First-principles data

When Ba on the Cs site ($\mathrm{Ba_{Cs}}$) in Cs$_2$AgCuBr$_6$ (space group I4/mmm) (25% Ba-doped) is calculated with SCAN+rVV10 (remark: doubtful), the net spin magnetization integrated over the cell is 0.226 μ_B and the largest on-site spin moment is 0.035 μ_B.